{"compound": "scandium rhodium germanide (ScRhGe)", "space_group": "P-62m", "system": "uniaxial [11-20] strain of -0.8%", "method": "hybrid DFT (HSE06)", "electronic DOS in a window of about ±0.2 eV centered on the Fermi energy [states/eV per atom]": 0.248, "elastic strain energy [meV/atom]": 0.724, "uniaxial stress (+ tensile, − compressive) [GPa]": -1.814}